| crystal | symmetry | system | method | remark | result |
|---|---|---|---|---|---|
| MnZn4 | Im-3m | - | PW91 | not the ground state; doubtful | density of states within about 0.4 eV of the Fermi level 0.753 states/eV per atom |
| TiMo₂SnS₈ | C2/m | +2.25% axial strain in the [100] direction | DFT-PBE | - | density of states within about 0.4 eV of the Fermi level 0.479 states/eV per atom |
| ordered Si₃.₅Ge₁.₅C₂ | Cm | +3% axial strain in the [001] direction | PBE+D3 | - | density of states within about 0.4 eV of the Fermi level 0.139 states/eV per atom; energy relative to the unstrained cell 6.558 meV/atom; uniaxial stress, positive in tension 5.196 GPa |
| Ti₆CN₅ | P2/m | +1.12% [010]/[100] shear strain | DFT-PBEsol | - | density of states within about 0.4 eV of the Fermi level 0.376 states/eV per atom; energy relative to the unstrained cell 0.770 meV/atom; shear stress 2.321 GPa |
| Ti₃V₂Si₃ | P6₃/mcm | (10-10) plane strained biaxially by +1.5% | DFT (r2SCAN) | - | density of states within about 0.4 eV of the Fermi level 0.633 states/eV per atom; energy relative to the unstrained cell 5.825 meV/atom; mean in-plane stress, positive in tension 4.611 GPa |
| Au₄CuAgSn₆ | P3m1 | - | revPBE | - | density of states within about 0.4 eV of the Fermi level 0.333 states/eV per atom |
| TaMo₃SeTe₇ | P3m1 | - | DFT (LDA) | doubtful | density of states within about 0.4 eV of the Fermi level 0.286 states/eV per atom |
| Sc₈P₃I₃ | C2/m | -1% axial strain in the [001] direction | DFT-PBE | - | density of states within about 0.4 eV of the Fermi level 0.805 states/eV per atom; energy relative to the unstrained cell 0.432 meV/atom; uniaxial stress, positive in tension -0.648 GPa |
| ordered Hf₀.₅Zr₀.₅N | C2 | - | rev-vdW-DF2 | - | density of states within about 0.4 eV of the Fermi level 0.313 states/eV per atom |
| ordered ZrPtS₀.₅Se₃.₅ | P3m1 | keeping the Ti₂Pt₂SSe₇ lattice | DFT (LDA) | - | density of states within about 0.4 eV of the Fermi level 0.201 states/eV per atom |
| ordered Sn₀.₂₅Si₀.₂₅Ge₀.₅ | Pm | ordered Pm structure with 44% unlike-atom pairs | DFT-PBE | - | density of states within about 0.4 eV of the Fermi level 0.074 states/eV per atom; energy relative to the Pm order with 56% unlike pairs 16.02 meV/atom |
| ordered PdGe₀.₂₅Si₀.₇₅ | P2₁ | - | WC | - | density of states within about 0.4 eV of the Fermi level 0.316 states/eV per atom |
| Al₃B₅As₈ | Pm | pressurized to 6 GPa | DFT (LDA) | - | density of states within about 0.4 eV of the Fermi level 0.189 states/eV per atom |
| CoNiRh₄S₈ | F-43m | - | DFT (r2SCAN) | doubtful | density of states within about 0.4 eV of the Fermi level 0.461 states/eV per atom; spin polarisation near the Fermi level 24.69 %; largest spin moment on one atom 1.688 μB |
| anti-Th3P4-type La₄Sb₃ | - | -0.8% axial strain in the [111] direction | PW91 | - | density of states within about 0.4 eV of the Fermi level 0.889 states/eV per atom |
| Pt₆CoNiSi₈ | Cm | (001) plane strained biaxially by +2% | DFT-PBEsol | - | density of states within about 0.4 eV of the Fermi level 0.279 states/eV per atom; energy relative to the unstrained cell 10.41 meV/atom; mean in-plane stress, positive in tension 5.832 GPa |
| NbWSe₄ | P-3m1 | - | optB88-vdW | - | density of states within about 0.4 eV of the Fermi level 0.403 states/eV per atom |
| TiTa₅Ru₆ | P2/m | pressurized to 12 GPa | DFT-PBE | - | density of states within about 0.4 eV of the Fermi level 0.599 states/eV per atom |
| HfNbIr₂O₈ | C2/m | +1% axial strain in the [001] direction | DFT-PBE | - | density of states within about 0.4 eV of the Fermi level 0.308 states/eV per atom; energy relative to the unstrained cell 0.318 meV/atom; uniaxial stress, positive in tension 0.955 GPa |
| Ta₃AlC₂ MAX phase | - | (0001) plane strained biaxially by -1% | DFT-PBEsol | - | density of states within about 0.4 eV of the Fermi level 0.173 states/eV per atom; energy relative to the unstrained cell 4.191 meV/atom; mean in-plane stress, positive in tension -5.190 GPa |
| Li4MnCo3O8 | R-3m | - | DFT-PBE | doubtful: the average over energy may be far from the value at the Fermi level itself, and can even change the other way | density of states within about 0.4 eV of the Fermi level 0.266 states/eV per atom; spin polarisation near the Fermi level -74.03 % |
| Hf₄AgZnAl₆ | C2/m | - | LAK | - | density of states within about 0.4 eV of the Fermi level 0.491 states/eV per atom |
| InB2N3 | P63/mmc | - | rev-vdW-DF2 | - | density of states within about 0.4 eV of the Fermi level 0.112 states/eV per atom |
| TaNb₂N₃ | P-62m | - | DFT-PBEsol | - | density of states within about 0.4 eV of the Fermi level 0.200 states/eV per atom |
| Co₃Ni₃Sn₄S₄ | Cm | (001) plane strained biaxially by -1.6% | DFT (r2SCAN) | - | density of states within about 0.4 eV of the Fermi level 0.554 states/eV per atom |
| HfMoTi₂O₈ | P2 | - | DFT-PBEsol | - | density of states within about 0.4 eV of the Fermi level 0.326 states/eV per atom; largest spin moment on one atom 1.180 μB |
| NbBi₂O₆ | Pbca | - | DFT (LDA) | - | density of states within about 0.4 eV of the Fermi level 0.425 states/eV per atom |
| Ba₂Mn₂Sb₂O | P6₃/mmc | - | DFT-PBEsol | - | density of states within about 0.4 eV of the Fermi level 0.483 states/eV per atom; spin polarisation near the Fermi level -43.99 %; largest spin moment on one atom 4.053 μB |
| ZnNi₂O₄ spinel | - | ferromagnetic configuration | DFT-PBE | - | density of states within about 0.4 eV of the Fermi level 0.519 states/eV per atom; spin polarisation near the Fermi level 88.97 %; largest spin moment on one atom 0.786 μB |
| Zr₂Ti₂Hf₃Si₅ | C2 | - | RPBE | - | density of states within about 0.4 eV of the Fermi level 0.699 states/eV per atom |
| CuO | P4/nmm | keeping the SnO lattice | rev-vdW-DF2 | - | density of states within about 0.4 eV of the Fermi level 0.467 states/eV per atom; highest zone-centre vibration of the computed cell 584.7 cm⁻¹ |
| scheelite-type YCrO₄ | - | (001) plane strained biaxially by -1% | DFT-PBE | - | density of states within about 0.4 eV of the Fermi level 0.342 states/eV per atom; spin polarisation near the Fermi level 96.79 %; largest spin moment on one atom 0.759 μB; energy relative to the unstrained cell 2.199 meV/atom; mean in-plane stress, positive in tension -2.739 GPa |